{"compound": "Sr6Ca6SnSi5", "space_group": "P-6, hexagonal", "method": "vdW-DF-C09", "remark": "doubtful: it includes the strain energy of another functional's geometry", "energy of mixing from SrCaSn and SrCaSi in the P-62m structure [meV/atom]": 4.611}